Computed values

Crystal	Theory	Remark	Result
amorphous Si<sub>0.51</sub>Y<sub>0.19</sub>Mg<sub>0.18</sub>B<sub>0.12</sub>O<sub>1.253</sub>N<sub>0.275</sub>	r2SCAN+rVV10	a learned potential made the glass	density 3.254 g/cm³; Young's modulus 108 GPa; mean coordination of the cations 4.54; mean bond length 1.904 Å; formation energy -2.74 eV/atom
amorphous 43.4HfO<sub>2</sub>·16.4Al<sub>2</sub>O<sub>3</sub>·15.1La<sub>2</sub>O<sub>3</sub>·25TiO<sub>2</sub>	r2SCAN+rVV10	a learned potential made the glass	density 6.262 g/cm³; Young's modulus 112 GPa; mean coordination of the cations 5.95; mean bond length 2.139 Å; formation energy -3.56 eV/atom
amorphous B<sub>46</sub>C<sub>46</sub>H<sub>8</sub> (at.%, 2.649 g/cc)	r2SCAN+rVV10	a learned potential made the glass	Young's modulus 384 GPa; mean coordination 4.39; mean bond length 1.634 Å; formation energy 0.367 eV/atom; pressure 12 GPa
amorphous Ge<sub>50</sub>S<sub>50</sub>	r2SCAN+rVV10	a learned potential made the glass	density 3.679 g/cm³; Young's modulus 35.2 GPa; mean bond length 2.372 Å; formation energy -0.165 eV/atom
amorphous (Ga<sub>2</sub>O<sub>3</sub>)<sub>0.64</sub>(In<sub>2</sub>O<sub>3</sub>)<sub>0.36</sub>	r2SCAN+rVV10	a learned potential made the glass	density 5.868 g/cm³; Young's modulus 116 GPa; mean coordination of the cations 4.92; mean bond length 1.993 Å; formation energy -1.93 eV/atom
amorphous Zn52Sn29Ga19 oxide	r2SCAN+rVV10	a learned potential made the glass	density 5.873 g/cm³; Young's modulus 112 GPa; mean coordination of the cations 4.76; mean bond length 1.996 Å; formation energy -1.72 eV/atom
amorphous Si79Al12Zr9 oxynitride with 66% N	r²SCAN	a learned potential made the glass	static dielectric constant 9.57
amorphous 42.8HfO<sub>2</sub>·20Y<sub>2</sub>O<sub>3</sub>·17.9La<sub>2</sub>O<sub>3</sub>·19.3SiO<sub>2</sub>	r²SCAN	a learned potential made the glass	static dielectric constant 19.0
amorphous Si<sub>16</sub>C<sub>35</sub>N<sub>19</sub>H<sub>30</sub> (at.%, 2.327 g/cc)	r2SCAN+rVV10	a learned potential made the glass	Young's modulus 175 GPa; mean coordination 3.44; mean bond length 1.651 Å; formation energy -0.236 eV/atom; pressure 2.6 GPa
amorphous Ge25Sb5Se70	r2SCAN with HSE06's shift	a learned potential made the glass	refractive index at 1550 nm 2.516
amorphous 30.4La<sub>2</sub>O<sub>3</sub>·55.1TiO<sub>2</sub>·14.5Al<sub>2</sub>O<sub>3</sub>	r2SCAN with HSE06's shift	a learned potential made the glass	computed Tauc gap 4.68 eV; refractive index at 633 nm 2.071
amorphous (TiO<sub>2</sub>)<sub>0.53</sub>(SiO<sub>2</sub>)<sub>0.38</sub>(HfO<sub>2</sub>)<sub>0.09</sub>	r2SCAN with HSE06's shift	a learned potential made the glass	computed Tauc gap 4.31 eV; refractive index at 633 nm 1.946
amorphous Zr80Al20 oxynitride with 44% N	r2SCAN+rVV10	a learned potential made the glass	density 5.173 g/cm³; Young's modulus 143 GPa; mean coordination of the cations 5.66; mean bond length 2.112 Å; formation energy -2.64 eV/atom
amorphous 33.5HfO<sub>2</sub>·29.2TiO<sub>2</sub>·29.2ZrO<sub>2</sub>·8.1Y<sub>2</sub>O<sub>3</sub>	r2SCAN+rVV10	a learned potential made the glass	density 6.396 g/cm³; Young's modulus 137 GPa; mean coordination of the cations 6.33; mean bond length 2.111 Å; formation energy -3.64 eV/atom
amorphous Si<sub>0.57</sub>Al<sub>0.24</sub>Zr<sub>0.19</sub>O<sub>0.77</sub>N<sub>0.74</sub>	r²SCAN	a learned potential made the glass	static dielectric constant 10.4
amorphous Si<sub>0.88</sub>Al<sub>0.12</sub>O<sub>0.685</sub>N<sub>0.837</sub>	r2SCAN with HSE06's shift	a learned potential made the glass	computed Tauc gap 5.27 eV; refractive index at 633 nm 1.805
amorphous Si<sub>0.8</sub>Ca<sub>0.2</sub>O<sub>0.919</sub>N<sub>0.587</sub>	r²SCAN	a learned potential made the glass	static dielectric constant 7.96
amorphous Si oxynitride with 33% N	HSE	a learned potential made the glass	computed gap with tail states 4.90 eV
amorphous 48.8Al<sub>2</sub>O<sub>3</sub>·27.2CaO·11.2B<sub>2</sub>O<sub>3</sub>·12.8SiO<sub>2</sub>	r²SCAN	a learned potential made the glass	static dielectric constant 8.18
amorphous As28Se72	r2SCAN with HSE06's shift	a learned potential made the glass	refractive index at 1550 nm 2.763
amorphous 81.8Ta<sub>2</sub>O<sub>5</sub>·18.2SiO<sub>2</sub>	r²SCAN	a learned potential made the glass	static dielectric constant 16.2
amorphous 33.1Al<sub>2</sub>O<sub>3</sub>·17.3Y<sub>2</sub>O<sub>3</sub>·28.6HfO<sub>2</sub>·21.1SiO<sub>2</sub>	r2SCAN with HSE06's shift	a learned potential made the glass	computed Tauc gap 5.99 eV; refractive index at 633 nm 1.802
amorphous As<sub>48</sub>Te<sub>52</sub>	a learned potential	-	density 5.357 g/cm³; number density 31.53 atoms/nm³; mean coordination 2.622
amorphous 50.4Nb<sub>2</sub>O<sub>5</sub>·17.6Ta<sub>2</sub>O<sub>5</sub>·31.9ZrO<sub>2</sub>	r2SCAN+rVV10	a learned potential made the glass	density 4.928 g/cm³; Young's modulus 71.2 GPa; mean coordination of the cations 5.58; mean bond length 1.978 Å; formation energy -3.01 eV/atom